Si–Cl bond scission by OH⁻(aq) in the Si(SiH3)3–Cl cluster representing a halogen-etched Si surface, 3 extra explicit H2O, [etchant] = 1 M, direct route, no adduct by LC-ωPBE-D3(BJ)/SMD//B3LYP-D4 (remark: this method missed its lab check; the change with temperature is unreliable; rough, as its top isn't a saddle) → base-10 logarithm of the per-bond Eyring rate in s⁻¹ at 80 °C and an etchant concentration of 1 mol L⁻¹ 4.5
gas-phase dissociative electron attachment e⁻ + Htfac → CF3C(OH)CHC(O)CH2 + H⁻, parent molecule: trifluoroacetylacetone (enol) by ωB97M-V//ωB97X-D3(BJ) (remark: not checked against measurements) → reaction threshold energy from thermochemistry at 0 K 3.32 eV
aminated monoclinic HfO2(001), with 3.8 bridging NH2 and 3.8 bridging OH per nm², reaction aniline → NHPh* + H* (by N-H scission), 1.06 nm² cell by r2SCAN+rVV10 (remark: this method missed its lab check on barriers; the slab has a lower form) → energy barrier with respect to the adsorbed state 0.84 eV, apparent activation energy relative to the separated reactants -0.18 eV
hcp Ru(0001) roughened by 0.75 monolayer of its own atoms on random lattice sites, sample-averaged (N = 2), 101 Å² surface area per cell by LAK + Boltzmann transport (remark: the same calculation in r2SCAN missed its lab check) → degree of diffuse electron scattering, 1 - p (0 when purely specular) 0.727, (ρ_film − ρ_0)·t/2 for a thick film with two identical surfaces 5.21 μΩ cm nm